Crystal & System & Theory & Remark & Monolayer thickness (from the uncoated surface's top atom to the molecules', not counting H) [Å] \\
\hline
bare Ta(110) surface & ordered monolayer of the thiol C12H10S (R-SH → RS* + ½ H2, R = biphenyl-4-yl), surface density 5.21 molecules per nm², 2 in each cell & rev-vdW-DF2 & this kind of calculation missed its lab check & 10.4 \\
bare Co(0001) surface & ordered monolayer of the phosphonic acid C12H27O3P (R-PO(OH)2 → RPO3H* + ½ H2, R = dodecyl), surface density 4.76 molecules per nm², 1 in each cell & rev-vdW-DF2 & this kind of calculation missed its lab check & 17.4 \\